DFT results

## freestanding (111)-oriented film of cubic HfO2 (P-43m, 5 cation layers thick), at -3% biaxial strain, bare, held to its symmetry
r2SCAN on r2SCAN+rVV10 geometries results
remark: not checked against measurements; keeps its phase only while its symmetry is held
surface energy per unit area (mean of both faces, relative to the equally strained crystal): 0.95 J m-2
E − E_bulk(monoclinic P21/c, unstrained): 476.9 meV per cation
vacuum level difference between the polar faces (positive minus negative): -0.58 eV

## unsupported (010) nanosheet comprising 2 cationic layers of orthorhombic Pca21-ZrO2, c as the polar axis, uptake of 2 H2O per surface in a 27 Å² cell
one-shot HSE06 on r2SCAN+rVV10 orbitals and geometries results
remark: the same calculation in r2SCAN+rVV10 missed its lab check
surface energy per unit area (mean of both faces, relative to the crystal and free H2O at 0 K): -0.02 J m-2

## a free-standing (111) film of 5 cation layers cut from monoclinic (P21/c) Hf0.5Zr0.5O2, Hf and Zr in alternate planes, with 2 × (O replaced by 2 F) on each face per 49 Å² cell
r2SCAN+rVV10 results
remark: not checked against measurements
surface energy per unit area (mean of both faces, relative to the crystal and free HF and H2O at 0 K): 0.17 J m-2
energy above the monoclinic bulk (space group P21/c), with HF and H2O referenced to the free molecules at 0 K: 51.6 meV per cation
formation energy of the F-substituted slab from the clean slab and HF with loss of H2O, per O replaced by 2 F (negative if favourable): -2.255 eV
absolute vacuum-level difference between the two surfaces: 0.06 eV
change in ionization potential relative to the bare film (from the bulk VBM, averaged over both surfaces): 1.21 eV